First-principles data

Task: estimate the r2SCAN+rVV10 with HSE06 band edges result for hydrogen in an interstitial position in InBr<sub>3</sub> (indium(III) bromide) (space group R-3).
Answer: N<sub>unpaired</sub> (q = +1) 0.00, N<sub>unpaired</sub> (q = 0) 1 and N<sub>unpaired</sub> (q = -1) 0.00

Q: What does r2SCAN+rVV10 give for the (110) surface of Ba6Bi3O (space group Cmc21) (ending in Ba over Bi and Ba)?
A: The vacuum work function is 2.61 eV.

Task: estimate the r2SCAN+rVV10 result for the (1 0 -1) CuMnTe<sub>4</sub> surface (space group P2/m) (outermost layer half a plane of Cu, subsurface Te).
Answer: tensile surface stress τ averaged over in-plane directions 0.5 N/m

Task: estimate the r2SCAN with HSE06 band edges result for calcium at the potassium position in tetragonal potassium borohydride (in equilibrium with the competing phases the host would decompose into) (remark: further charges may be stable).
Answer: formation energy for E<sub>F</sub> in the middle of the band gap 0.29 eV

Q: What does r2SCAN give for the (0 0 1) α-calcium zinc phosphate surface (outermost layer O, subsurface Zn)?
A: The γ<sub>surf</sub> is 0.50 J m-2.

Q: What does r2SCAN give for a neutral vacancy on the hafnium sublattice in Hf<sub>2</sub>ZrC<sub>3</sub> (space group P-3m1) (hafnium-rich environment)?
A: The formation enthalpy is 8.91 eV.

Task: estimate the HSE06 result for silicon-vacancy-assisted migration of silicon-site carbon in diamond-cubic silicon (q=-1, unpaired electrons: 1).
Answer: three-dimensional migration energy 2.83 eV and maximum E<sub>saddle</sub> among steps that move the dopant 2.78 eV

Q: What does r2SCAN give for the (0 2 3) pseudobrookite magnesium dititanate surface (outermost layer O, subsurface O and O, from the bulk band edges)?
A: The ionisation energy is 7.49 eV.

Q: What does r2SCAN give for the (1 0 3) SrFe<sub>2</sub>P<sub>2</sub> surface (space group I4/mmm) (outermost layer Fe, subsurface P)?
A: The outward relaxation of surface Fe atoms relative to the slab center is -0.20 angstrom.

Task: estimate the HSE06 result for the (1 0 0) Sr<sub>3</sub>NF<sub>3</sub> surface (space group Pm-3m) (outermost layer Sr<sub>2</sub>NF, subsurface SrF<sub>2</sub>, from the bulk band edges).
Answer: ionisation energy 2.59 eV

Task: estimate the r2SCAN result for germanium at the silicon position complexed with sulfur at the carbon position in 4H-silicon carbide.
Answer: lowest obtained energy ΔE<sub>min</sub> at 3.61 Å defect spacing and charge +2, measured from the closest-pair configuration -0.09 eV and lowest obtained energy ΔE<sub>min</sub> at 3.62 Å defect spacing and charge +2, measured from the closest-pair configuration -0.10 eV

Task: estimate the r2SCAN with HSE06 band edges result for fluorine at the sulfur position in CaLaGa<sub>3</sub>S<sub>7</sub> (space group P2<sub>1</sub>) (Wyckoff position 2a at (0.19, 0.0, 0.11), chemical potentials most favourable to the defect).
Answer: ΔE<sub>f</sub>(q = +1) with the Fermi energy at the VBM -0.60 eV and ΔE<sub>f</sub>(q = -1) with the Fermi energy at the VBM 3.66 eV

Q: What does CCSD(T) embedded in RPA+ give for zinc diffusing interstitially in zinc-blende boron arsenide (q=+2) (remark: The region's orbitals weren't clearly set apart from the rest in both structures, so the two regions may not be alike; The program warned of embedding_orbital_count_uncertain; this method missed its lab check)?
A: The three-dimensional diffusion barrier is 1.41 eV.

Task: estimate the r2SCAN+rVV10 result for a neutral vacancy on the cadmium sublattice in wurtzite cadmium sulfide (cadmium-rich environment).
Answer: formation enthalpy 4.40 eV

Task: estimate the r2SCAN+rVV10 result for the (1 0 1) C<sub>8</sub>H<sub>8</sub>DyNO<sub>9</sub> surface (space group P-1) (outermost layer O, subsurface O and H).
Answer: outward relaxation of surface O atoms relative to the slab center 0.05 angstrom

Q: What does r2SCAN give for the (010) surface of HfTiO4 (space group P2/c) (ending in 2 O over Ti)?
A: The outward relaxation of surface O atoms relative to the slab center is -0.06 angstrom.

Q: What does r2SCAN+rVV10 with HSE06 band edges give for a vacancy on the hydrogen sublattice in CsOH·3H<sub>2</sub>O (space group P2<sub>1</sub>/c) (4e site at (0.35, 0.66, 0.41), most favorable growth conditions for the defect)?
A: The ΔE<sub>f</sub>(q = +3) with the Fermi energy at the VBM is -3.36 eV, the ΔE<sub>f</sub>(q = +2) with the Fermi energy at the VBM is -2.50 eV, the ΔE<sub>f</sub>(q = +1) with the Fermi energy at the VBM is -0.63 eV, the ΔE<sub>f</sub>(q = 0) with the Fermi energy at the VBM is 2.00 eV and the ΔE<sub>f</sub>(q = -1) with the Fermi energy at the VBM is 3.88 eV.

Q: What does r2SCAN give for the (1 0 0) alpha'-strontium orthosilicate surface (space group Pnma) (outermost layer Sr, subsurface O, 2 O, Si and Sr<sub>2</sub>O<sub>2</sub>)?
A: The outward relaxation of surface Sr atoms relative to the slab center is -0.04 angstrom.

Task: estimate the r2SCAN result for magnesium dissolved at low concentration in layered perovskite distrontium ruthenate (remark: it replaces Ru; with a chemical potential of -0.86 eV for the replaced atom).
Answer: impurity solution energy relative to its pure element -4.89 eV

Task: estimate the r2SCAN+rVV10 with HSE06 band edges result for a bismuth interstitial in BiScS<sub>3</sub> (space group P2<sub>1</sub>/m) (remark: further charges may be stable).
Answer: (+3/+2) charge transition level above the VBM 1.68 eV, (+3/+2) charge transition level below the CBM 0.13 eV, (+2/+1) charge transition level above the VBM 1.76 eV, (+2/+1) charge transition level below the CBM 0.06 eV, (+1/0) charge transition level above the VBM 1.80 eV and donor ionization energy (+1/0) 0.01 eV

Q: What does HSE06 give for zirconium at the scandium position in wolframite-type scandium tantalate?
A: The ZPL energy for hole capture by the 0 charge state is 5.32 eV, the relaxation energy E<sub>rel</sub> (hole capture, initial charge 0) is 0.91 eV, the avg. phonon energy (h⁺ capture at q = 0) is 84 meV, the Huang–Rhys factor S (lower bound, hole capture, q = 0) is 10.9, the classical barrier for nonradiative hole capture in charge state 0 is 5.31 eV and the photoluminescence peak energy for radiative recombination of a valence-band hole with the defect in charge state 0 is 4.41 eV.

Q: What does r2SCAN give for a neutral vacancy on the oxygen sublattice in monticellite (calcium magnesium orthosilicate) (space group Pnma) (4c site (0.42, 0.25, 0.25), under O-rich conditions)?
A: The formation enthalpy is 6.24 eV.

Q: What does HSE06 give for the (1 1 0) trirutile-type Al<sub>2</sub>TeO<sub>6</sub> surface (outermost layer 3 O, subsurface Al<sub>4</sub>Te<sub>2</sub>O<sub>6</sub>, from the bulk band edges)?
A: The ionisation energy is 9.36 eV.

Task: estimate the r2SCAN result for the (0 1 0) SrMg<sub>2</sub>Ga<sub>2</sub>N<sub>4</sub> surface (space group Cm) (outermost layer SrMg<sub>2</sub>Ga<sub>2</sub>N<sub>4</sub>, subsurface SrMg<sub>2</sub>Ga<sub>2</sub>N<sub>4</sub>, from the bulk band edges).
Answer: electron affinity χ 2.19 eV

Q: What does HSE06 give for the (2 1 1) Ti<sub>2</sub>Pd<sub>2</sub>InBi surface (space group I-42d) (outermost layer Pd, subsurface TiBi and Pd, from the bulk band edges)?
A: The electron affinity χ is 3.84 eV.

Q: What does r2SCAN give for the (1 0 0) CoNi<sub>3</sub>Si<sub>4</sub> surface (space group P2<sub>1</sub>/m) (outermost layer half a plane of Si, subsurface 2 Ni)?
A: The vacuum work function is 4.83 eV.

Task: estimate the r2SCAN result for the (1 3 0) MgTa<sub>2</sub>N<sub>4</sub> surface (space group Cmcm) (outermost layer N, subsurface Mg).
Answer: outward relaxation of surface N atoms relative to the slab center 0.03 angstrom

Task: estimate the r2SCAN with HSE06 band edges result for lithium at the calcium position in Ca<sub>2</sub>NF (calcium nitride fluoride) (space group Fd-3m) (remark: further charges may be stable).
Answer: 0–0 transition energy for electron capture starting from charge state 0 2.11 eV, Franck–Condon shift for electron capture at charge 0 0.62 eV, average phonon energy ⟨ħω⟩ for electron trapping at a defect of charge 0 53 meV, lower bound on the Huang–Rhys factor S for electron capture in charge state 0 11.7, classical barrier height E<sub>b</sub> for radiationless electron capture at defect charge 0 0.88 eV and emission peak energy for radiative electron capture in charge state 0 1.48 eV

Task: estimate the r2SCAN with HSE06 band edges result for a tin antisite on the titanium site in TiSnO<sub>4</sub> (space group Cm) (Wyckoff position 2a at (0, 0, 0), chemical potentials most favourable to the defect) (remark: Its formation energy is below zero at every Fermi level, so either the crystal takes up this defect in bulk, or a competing phase that would limit it isn't listed).
Answer: formation energy for E<sub>F</sub> in the middle of the band gap -0.11 eV

Task: estimate the r2SCAN result for the (0 0 1) Fe<sub>3</sub>Al<sub>8</sub> surface (space group C2/c) (outermost layer Al, subsurface Fe, Al and Al).
Answer: outward relaxation of surface Al atoms relative to the slab center -0.03 angstrom

Task: estimate the r2SCAN result for the (101) surface of MgMn2Se3 (space group Immm) (ending in MnSe over MgSe).
Answer: outward relaxation of surface Se atoms relative to the slab center 0.13 angstrom and outward relaxation of surface Mn atoms relative to the slab center -0.30 angstrom

Q: What does r2SCAN+rVV10 with HSE06 band edges give for Mg on Ga's site in CuGaTeSe (space group Cc)?
A: The acceptor ionization energy (0/−1) is 0.04 eV and the (0/−1) charge transition level below the CBM is 1.32 eV.